Calculated properties

G0W0 from r2SCAN predicts that HfSnS3 (space group Pnma, orthorhombic) (start: r²SCAN) has a smallest vertical quasi-particle gap at the G₀W₀ level with an r²SCAN reference of 2.22 eV and a G₀W₀/r²SCAN gap difference Eg(direct) − Eg(fundamental) of 0.00 eV.

G0W0 from r2SCAN gives In3AlSe6 (space group Cm, monoclinic) a smallest vertical quasi-particle gap at the G₀W₀ level with an r²SCAN reference of 2.09 eV and a G₀W₀/r²SCAN gap difference Eg(direct) − Eg(fundamental) of 0.00 eV.

G0W0 from r2SCAN gives LN-type ZnTiO3 a smallest vertical quasi-particle gap at the G₀W₀ level with an r²SCAN reference of 4.94 eV and a G₀W₀/r²SCAN gap difference Eg(direct) − Eg(fundamental) of 0.06 eV. Experimentally, ZnTiO3 (R-3) has a band gap of 3.1 eV.

G0W0 from r2SCAN gives Ca3P2 (space group Pnma, orthorhombic) (start: r²SCAN) a smallest vertical quasi-particle gap at the G₀W₀ level with an r²SCAN reference of 2.33 eV and a G₀W₀/r²SCAN gap difference Eg(direct) − Eg(fundamental) of 0.23 eV.

G0W0 from r2SCAN gives YPS (space group Pnma, orthorhombic) a smallest vertical quasi-particle gap at the G₀W₀ level with an r²SCAN reference of 0.99 eV and a G₀W₀/r²SCAN gap difference Eg(direct) − Eg(fundamental) of 0.04 eV.

G0W0 from r2SCAN gives rock-salt CsF (space group Fm-3m) (start: r²SCAN) a smallest vertical quasi-particle gap at the G₀W₀ level with an r²SCAN reference of 9.45 eV and a G₀W₀/r²SCAN gap difference Eg(direct) − Eg(fundamental) of 0.40 eV.

G0W0 from r2SCAN gives KSnCl3 (space group P212121, orthorhombic) (start: r²SCAN) a smallest vertical quasi-particle gap at the G₀W₀ level with an r²SCAN reference of 5.62 eV and a G₀W₀/r²SCAN gap difference Eg(direct) − Eg(fundamental) of 0.34 eV.

G0W0 from r2SCAN gives MgIn2Te4 (space group I-42m) (start: r²SCAN) a smallest vertical quasi-particle gap at the G₀W₀ level with an r²SCAN reference of 1.71 eV and a G₀W₀/r²SCAN gap difference Eg(direct) − Eg(fundamental) of 0.00 eV.

G0W0 from r2SCAN gives rock-salt BaSe (space group Fm-3m, cubic) (start: r²SCAN) a smallest vertical quasi-particle gap at the G₀W₀ level with an r²SCAN reference of 3.81 eV and a G₀W₀/r²SCAN gap difference Eg(direct) − Eg(fundamental) of 0.22 eV. As measured, it has a smallest direct gap of 3.66 eV (NaCl structure, 2 K, at X).

G0W0 from r2SCAN gives TlPSe2S (space group Immm, orthorhombic) (start: r²SCAN) a smallest vertical quasi-particle gap at the G₀W₀ level with an r²SCAN reference of 2.26 eV and a G₀W₀/r²SCAN gap difference Eg(direct) − Eg(fundamental) of 0.01 eV.

G0W0 from r2SCAN gives GaAlCl4 (space group Pnna) (start: r²SCAN) a smallest vertical quasi-particle gap at the G₀W₀ level with an r²SCAN reference of 7.08 eV and a G₀W₀/r²SCAN gap difference Eg(direct) − Eg(fundamental) of 0.15 eV.

G0W0 from r2SCAN predicts that PbTiO3 (space group R3m, rhombohedral) (start: r²SCAN) has a smallest vertical quasi-particle gap at the G₀W₀ level with an r²SCAN reference of 3.80 eV and a G₀W₀/r²SCAN gap difference Eg(direct) − Eg(fundamental) of 0.10 eV.

G0W0 from r2SCAN gives orthorhombic Li4SnS4 a smallest vertical quasi-particle gap at the G₀W₀ level with an r²SCAN reference of 4.28 eV and a G₀W₀/r²SCAN gap difference Eg(direct) − Eg(fundamental) of 0.00 eV. In experiments on Li4SnS4 (Pnma), the band gap is 3.54 eV (orthorhombic).

G0W0 from r2SCAN predicts that CsLiWO4 (space group F-43m, cubic) has a smallest vertical quasi-particle gap at the G₀W₀ level with an r²SCAN reference of 7.17 eV and a G₀W₀/r²SCAN gap difference Eg(direct) − Eg(fundamental) of 0.00 eV.

G0W0 from r2SCAN gives Cs2TiN2 (space group Ibam, orthorhombic) a smallest vertical quasi-particle gap at the G₀W₀ level with an r²SCAN reference of 2.49 eV and a G₀W₀/r²SCAN gap difference Eg(direct) − Eg(fundamental) of 0.02 eV.

G0W0 from r2SCAN predicts that ThTiO4 (space group I41/a, tetragonal) (start: r²SCAN) has a smallest vertical quasi-particle gap at the G₀W₀ level with an r²SCAN reference of 6.02 eV and a G₀W₀/r²SCAN gap difference Eg(direct) − Eg(fundamental) of 0.14 eV.

G0W0 from r2SCAN gives K4MgZnO4 (space group I222, orthorhombic) a smallest vertical quasi-particle gap at the G₀W₀ level with an r²SCAN reference of 5.11 eV and a G₀W₀/r²SCAN gap difference Eg(direct) − Eg(fundamental) of 0.08 eV.

G0W0 from r2SCAN gives LiIn2P2 (space group R-3m) (start: r²SCAN) a smallest vertical quasi-particle gap at the G₀W₀ level with an r²SCAN reference of 1.29 eV and a G₀W₀/r²SCAN gap difference Eg(direct) − Eg(fundamental) of 0.00 eV.

G0W0 from r2SCAN gives KLa3O2N2 (space group Cm, monoclinic) a smallest vertical quasi-particle gap at the G₀W₀ level with an r²SCAN reference of 2.17 eV and a G₀W₀/r²SCAN gap difference Eg(direct) − Eg(fundamental) of 0.00 eV.

G0W0 from r2SCAN predicts that RbMoO3F (space group Cm) (start: r²SCAN) has a smallest vertical quasi-particle gap at the G₀W₀ level with an r²SCAN reference of 5.18 eV and a G₀W₀/r²SCAN gap difference Eg(direct) − Eg(fundamental) of 1.13 eV.

G0W0 from r2SCAN predicts that KNaB10C2 (space group I4mm, tetragonal) has a smallest vertical quasi-particle gap at the G₀W₀ level with an r²SCAN reference of 2.35 eV and a G₀W₀/r²SCAN gap difference Eg(direct) − Eg(fundamental) of 0.11 eV.

G0W0 from r2SCAN predicts that anatase TiO2 (space group I41/amd) has a smallest vertical quasi-particle gap at the G₀W₀ level with an r²SCAN reference of 4.07 eV and a G₀W₀/r²SCAN gap difference Eg(direct) − Eg(fundamental) of 0.34 eV. In the lab, TiO2 (I41/amd) shows a smallest direct gap of 3.5 eV (anatase).

G0W0 from r2SCAN gives LiZnBO3 (space group C2/c, monoclinic) a smallest vertical quasi-particle gap at the G₀W₀ level with an r²SCAN reference of 7.12 eV and a G₀W₀/r²SCAN gap difference Eg(direct) − Eg(fundamental) of 0.25 eV.

G0W0 from r2SCAN gives BaSnS3 (space group Pnma) (start: r²SCAN) a smallest vertical quasi-particle gap at the G₀W₀ level with an r²SCAN reference of 2.20 eV and a G₀W₀/r²SCAN gap difference Eg(direct) − Eg(fundamental) of 0.23 eV.

G0W0 from r2SCAN predicts that Zn2(AsO3)(OH) (space group P1, triclinic) has a smallest vertical quasi-particle gap at the G₀W₀ level with an r²SCAN reference of 6.48 eV and a G₀W₀/r²SCAN gap difference Eg(direct) − Eg(fundamental) of 0.14 eV.

G0W0 from r2SCAN gives Li4CuCl3 (space group Pm-3m, cubic) (start: r²SCAN) a smallest vertical quasi-particle gap at the G₀W₀ level with an r²SCAN reference of 4.50 eV and a G₀W₀/r²SCAN gap difference Eg(direct) − Eg(fundamental) of 0.07 eV.

G0W0 from r2SCAN gives K2Se3 (space group Cmc21) (start: r²SCAN) a smallest vertical quasi-particle gap at the G₀W₀ level with an r²SCAN reference of 2.17 eV and a G₀W₀/r²SCAN gap difference Eg(direct) − Eg(fundamental) of 0.09 eV.

G0W0 from r2SCAN gives Li2Cd3SiSb4 (space group I-42m, tetragonal) (start: r²SCAN) a smallest vertical quasi-particle gap at the G₀W₀ level with an r²SCAN reference of 0.78 eV and a G₀W₀/r²SCAN gap difference Eg(direct) − Eg(fundamental) of 0.00 eV.

G0W0 from r2SCAN predicts that LN-type ZnSnO3 (start: r²SCAN) has a smallest vertical quasi-particle gap at the G₀W₀ level with an r²SCAN reference of 3.56 eV and a G₀W₀/r²SCAN gap difference Eg(direct) − Eg(fundamental) of 0.00 eV. In experiments on it, the band gap is 3.4 eV.

G0W0 from r2SCAN predicts that Zn4Si2O7(OH)2·H2O (space group Imm2, orthorhombic) has a smallest vertical quasi-particle gap at the G₀W₀ level with an r²SCAN reference of 6.81 eV and a G₀W₀/r²SCAN gap difference Eg(direct) − Eg(fundamental) of 0.26 eV.

G0W0 from r2SCAN gives SrGa2O4 (space group P21) (start: r²SCAN) a smallest vertical quasi-particle gap at the G₀W₀ level with an r²SCAN reference of 5.74 eV and a G₀W₀/r²SCAN gap difference Eg(direct) − Eg(fundamental) of 0.00 eV.

G0W0 from r2SCAN gives dolomite-type BaTi(BO3)2 (start: r²SCAN) a smallest vertical quasi-particle gap at the G₀W₀ level with an r²SCAN reference of 5.00 eV and a G₀W₀/r²SCAN gap difference Eg(direct) − Eg(fundamental) of 0.00 eV.